triclinic Bi2AlNd in P-1, No. 2 / r2SCAN+rVV10 / formation energy: -0.6 eV per atom
Au2AgGa in Pnma / DFT-r2SCAN / formation energy: -0.1 eV per atom
CrSn3P4 in P1 / r2SCAN+rVV10 / formation energy: -0.1 eV per atom
monoclinic Hf2GaO4 in P21/c, No. 14 / DFT-r2SCAN / formation energy: -3.2 eV per atom
MnPd8 in P-1 / DFT-r2SCAN / formation energy: -0.2 eV per atom
ZrN2O5 in P-1 / r2SCAN+rVV10 / formation energy: -1.5 eV per atom
CaB2H8 in C222 / DFT-r2SCAN / formation energy: -0.2 eV per atom
monoclinic FeTe4 in P21/c, No. 14 / r2SCAN+rVV10 / formation energy: 0.0 eV per atom
Zr2SiN4 in Cmce / DFT-r2SCAN / formation energy: -1.6 eV per atom
monoclinic CoBiSrSbO6 in Pc, No. 7 / r2SCAN+U / formation energy: -1.9 eV per atom
monoclinic TcVNaO5 in C2/c, No. 15 / DFT-r2SCAN / formation energy: -2.2 eV per atom
hexagonal MgCa2O3 in P63/mmc, No. 194 / DFT-r2SCAN / formation energy: -3.0 eV per atom